DFT results

WBr5(a) → WBr4(a) + Br(a) on Si-terminated t-WSi2(112) predosed to a coverage of 7.2 H atoms/nm², surface cell area 1.24 nm² / optB88-vdW//rev-vdW-DF2 (remark: the same calculation in rev-vdW-DF2 missed its lab check on clean surfaces' barriers; the layer rearranges into a higher form than its reference, and a lower one may exist; any barrier to entering the layer is left out) / apparent activation energy relative to the gas-phase reactant: -1.75 eV
the reaction Ir(hfac)(CO)2* → Ir(CO)2* + hfac* on Ir(211) precovered with 7.7 CO per nm², 1.82 nm² cell, hfac: hexafluoroacetylacetonate / optB88-vdW//rev-vdW-DF2 (remark: the same calculation in rev-vdW-DF2 missed its lab check on clean surfaces' barriers; only an estimate, as no saddle converged) / apparent activation energy relative to the gas-phase reactant: -1.02 eV / E$_{TS}$(covered) − E$_{TS}$(clean), both relative to the gas phase: 2.85 eV
reaction Rh(EtCp)(chd)* → Rh(cyclo[C(CHCH3)CHCHCHCH])(chd)* + H* on Rh(111) precovered with 7.6 O per nm², 1.57 nm² cell, chd: 1,3-cyclohexadiene / rev-vdW-DF2 (remark: this method missed its lab check on clean surfaces' barriers; the layer has a lower arrangement that the search missed; the barrier may be too high, as the path starts above the reactants' lowest state; counts from the reactant's rearranged layer; the top may be too high, as its layer is in a higher form than the reactant's; the search may have missed a lower arrangement of the layer; any barrier to entering the layer is left out) / apparent activation energy relative to the gas-phase reactant: -0.54 eV
surface reaction SiH(CH$_{3}$)$_{3}$_ads → Si(CH$_{3}$)$_{3}$_ads + H_ads on Ru(0001) with 9.8 × 10¹⁴ cm⁻² of preadsorbed O, A = 1.02 nm² / optB88-vdW//rev-vdW-DF2 (remark: the same calculation in rev-vdW-DF2 missed its lab check on clean surfaces' barriers; any barrier to entering the layer is left out) / apparent activation energy relative to the gas-phase reactant: -1.09 eV
reaction Ti(N(CH3)2)4* → Ti(CH3NCH2)(N(CH3)2)3* + H* on Si-terminated C54-TiSi2(111) precovered with 8.8 Cl per nm², A = 1.82 nm² / RPBE//rev-vdW-DF2 (remark: the layer has a lower arrangement that the search missed; the surface itself rearranges; the layer rearranges into a higher form than its reference, and a lower one may exist; may include a further rebuilding of the surface) / apparent activation energy relative to the gas-phase reactant: 3.53 eV
the reaction MoI4* → MoI3* + I* on Mo(110) precovered with 7.1 CH3 per nm², 1.12 nm² cell / RPBE//rev-vdW-DF2 (remark: the layer rearranges into a higher form than its reference, and a lower one may exist) / apparent activation energy relative to the gas-phase reactant: 2.59 eV
Al(CH$_{3}$)$_{2}$Cl* → Al(CH$_{3}$)$_{2}$* + Cl* on I-precovered, Al-terminated Al$_{3}$Ti(110) (6.4 I/nm²), A = 1.4 nm² / optB88-vdW//rev-vdW-DF2 (remark: the same calculation in rev-vdW-DF2 missed its lab check on clean surfaces' barriers; the layer has a lower arrangement that the search missed; the saddle has no imaginary mode on a rigid slab; the surface itself rearranges; counts from the reactant's rearranged layer; the top may be too high, as its layer is in a higher form than the reactant's) / apparent activation energy relative to the gas-phase reactant: 0.16 eV
reaction MoI$_{4}$* → MoI$_{3}$* + I* on Si-terminated Mo$_{3}$Si(110) precovered with 3.7 N(CH$_{3}$)$_{2}$ per nm², A = 1.35 nm² / RPBE//rev-vdW-DF2 (remark: the barrier may be too high, as the path starts above the reactants' lowest state; the layer rearranges into a higher form than its reference, and a lower one may exist; the search may have missed a lower arrangement of the layer; any barrier to entering the layer is left out) / apparent activation energy relative to the gas-phase reactant: 2.95 eV
SiH$_{2}$Cl$_{2}$* → SiHCl$_{2}$* + H* step on Ni/Si-terminated NiSi(111) carrying 1.9 preadsorbed N,N'-dimethylacetamidinate (Me-amd) ligands per nm², 1.54 nm² cell, Me-amd: N,N'-dimethylacetamidinate / RPBE//rev-vdW-DF2 (remark: the barrier may be too high, as the path starts above the reactants' lowest state; the layer rearranges into a higher form than its reference, and a lower one may exist; the search may have missed a lower arrangement of the layer; the saddle is mainly another motion than the bond's breaking) / apparent activation energy relative to the gas-phase reactant: 0.20 eV
reaction Ni(iPr-dad)2* → Ni(CH3CH(CH3)NCHCHNC(CH3)CH3)(iPr-dad)* + H* on Al/Ni-terminated NiAl(110) precovered with 0.6 iPr-dad per nm², 1.64 nm² cell, iPr-dad: 1,4-diisopropyl-1,4-diazabutadiene / rev-vdW-DF2 (remark: this method missed its lab check on clean surfaces' barriers; any barrier to entering the layer is left out) / apparent activation energy relative to the gas-phase reactant: -0.40 eV
the reaction SiH3Cl* → SiH2Cl* + H* on Si-terminated TaSi2(10-12) precovered with 7.9 CH3 per nm², 1.53 nm² cell / rev-vdW-DF2 (remark: this method missed its lab check on clean surfaces' barriers; the layer has a lower arrangement that the search missed; the surface itself rearranges; any barrier to entering the layer is left out) / apparent activation energy relative to the gas-phase reactant: -0.31 eV
Al(CH$_{3}$)$_{3}$* → Al(CH$_{3}$)$_{2}$* + CH$_{3}$* on Cl-precovered (7.8 nm⁻²) Al/Ir-terminated IrAl(110), A = 1.02 nm² / optB88-vdW//rev-vdW-DF2 (remark: the same calculation in rev-vdW-DF2 missed its lab check on clean surfaces' barriers; the layer rearranges into a higher form than its reference, and a lower one may exist; any barrier to entering the layer is left out; only an estimate, as no saddle converged) / apparent activation energy relative to the gas-phase reactant: -0.66 eV
the reaction Ni(CH2CHCH2)2* → Ni(CH2CHCH2)* + CH2CHCH2* on Si-terminated NiSi2(111) precovered with 5.2 CH2CHCH2 per nm², 1.15 nm² cell / RPBE//rev-vdW-DF2 (remark: the layer has a lower arrangement that the search missed; the layer rearranges into a higher form than its reference, and a lower one may exist; the search may have missed a lower arrangement of the layer; any barrier to entering the layer is left out) / apparent activation energy relative to the gas-phase reactant: 2.26 eV
the reaction SiH2I2* → SiH2I* + I* on Si-terminated IrSi(011) (axes b < a < c) precovered with 2.5 CH2CHCH2 per nm², 1.57 nm² cell / optB88-vdW//rev-vdW-DF2 (remark: the same calculation in rev-vdW-DF2 missed its lab check on clean surfaces' barriers; any barrier to entering the layer is left out; the saddle is mainly another motion than the bond's breaking) / apparent activation energy relative to the gas-phase reactant: 0.20 eV
the reaction Ru(Me-amd)2(CO)2* → Ru(Me-amd)(CO)2* + Me-amd* on Al-terminated RuAl(100) precovered with 13.6 H per nm², 1.61 nm² cell, Me-amd: N,N'-dimethylacetamidinate / RPBE//rev-vdW-DF2 (remark: the barrier may be far too high, as the path may not begin at the reactant's lowest pose; any barrier to entering the layer is left out; DFT didn't follow the whole path) / apparent activation energy relative to the gas-phase reactant: 0.07 eV
the reaction Ni(CO)4* → Ni(CO)3* + CO* on Ni-terminated δ-Ni2Si(100) (axes b < a < c) precovered with 7.6 H per nm², 1.05 nm² cell / RPBE//rev-vdW-DF2 (remark: the barrier may be too high, as the path starts above the reactants' lowest state; the layer rearranges into a higher form than its reference, and a lower one may exist) / apparent activation energy relative to the gas-phase reactant: -0.14 eV
reaction Cu(P(CH3)3)(acac)* → Cu(acac)* + P(CH3)3* on Al-terminated θ-CuAl2(001) precovered with 1.6 acac per nm², 1.83 nm² cell, acac: acetylacetonate / RPBE//rev-vdW-DF2 (remark: the saddle has no imaginary mode on a rigid slab; the surface itself rearranges; any barrier to entering the layer is left out) / apparent activation energy relative to the gas-phase reactant: -0.02 eV
reaction Sc(Me-amd)3* → Sc(Me-amd)2* + Me-amd* on Al/Sc-terminated Al3Sc(111) precovered with 3.4 C2H5 per nm², 2.03 nm² cell, Me-amd: N,N'-dimethylacetamidinate / RPBE//rev-vdW-DF2 (remark: the saddle has no imaginary mode on a rigid slab) / apparent activation energy relative to the gas-phase reactant: 3.18 eV / E$_{TS}$(covered) − E$_{TS}$(clean), both relative to the gas phase: 2.80 eV
reaction CoCp2* → Co(cyclo[CCHCHCHCH])(Cp)* + H* on Co/Si-terminated CoSi(100) precovered with 1.9 (Cp) per nm², A = 1.56 nm² / r2SCAN+rVV10//rev-vdW-DF2 (remark: the same calculation in rev-vdW-DF2 missed its lab check on clean surfaces' barriers; any barrier to entering the layer is left out; the slab's lower magnetic state isn't used) / apparent activation energy relative to the gas-phase reactant: -1.20 eV